{"compound": "MoWO₆", "space_group": "P2₁/m", "system": "-1.5% biaxial strain in the (001) plane", "method": "GGA-PBEsol", "volume [Å³/atom]": 14}
{"compound": "NiPdPtFe", "space_group": "Pmmm", "system": "+1.2% biaxial strain in the (010) plane", "method": "EAM (force field)", "volume [Å³/atom]": 13}
{"compound": "Hg₂SSe", "space_group": "P3m1", "system": "+2% biaxial strain in the (0001) plane", "method": "GGA-PBE", "volume [Å³/atom]": 29}
{"compound": "AlGaN₂", "space_group": "P3m1", "system": "P3m1 order with 38% unlike pairs", "method": "GGA-PBE", "volume [Å³/atom]": 11}
{"compound": "NbTi₃ZrN₅", "space_group": "I4mm", "system": "+1.2% biaxial strain in the (001) plane", "method": "rev-vdW-DF2", "volume [Å³/atom]": 11}
{"compound": "InScN₂", "space_group": "P4/mmm", "system": "+0.75% uniaxial strain along [001]", "method": "PET-OMat-S+D3(BJ) (machine-learned potential)", "volume [Å³/atom]": 12}
{"compound": "Ba2PbSnO6", "space_group": "P4/mmm", "method": "GGA-PBE", "volume [Å³/atom]": 16}
{"compound": "TaNbSe3Te", "space_group": "P3m1", "method": "r²SCAN+rVV10", "volume [Å³/atom]": 24}